Task: estimate the rev-vdW-DF2 result for the CH<sub>3</sub>CHOH adsorbate on Ru(0001) precovered with ethylcyclopentadienyl at an areal density of 1.9 nm⁻² (A = 1.59 nm²).
Answer: O–H bond length in the adsorbate 0.99 Å